Within r2SCAN, interstitial Mg in half-Heusler MgNiBi in F-43m is found to have a binding energy Eb of one inserted Mg atom of -0.59 eV, an insertion voltage for a single Mg atom of -0.29 V, a V(host + one Mg atom) − V(host) of 15.1 Å³ and a difference in total cell magnetic moment (with minus without one interstitial Mg atom) of 0.00 μ_B.